First-principles data

r²SCAN+rVV10 gives a Bi dopant on a vanadium site (site 1 of 3) in HfV$_3$O$_8$ [Pmmm, #47] (site fraction 1/9) (remark: doubtful: it includes the strain energy of another functional's geometry) a substitution energy of 4.85 eV.

r²SCAN gives a Li dopant on a Pd site in Sr$_6$PdNi [P$\bar{3}$1c, #163] (site fraction 1/4) a substitution energy of 1.72 eV.

vdW-DF2 gives a Re dopant on a Mo site (site 4 of 4) in Mo$_4$S$_7$Te [P3m1, #156] (site fraction 1/12) (remark: doubtful: it includes the strain energy of another functional's geometry) a substitution energy of 1.35 eV.

PET-MAD-S 1.6 (machine-learned potential) predicts that a Sb dopant on a Si site in V$_3$Mo$_3$Si$_2$ [R32, #155] (site fraction 1/8) has a substitution energy of 1.40 eV.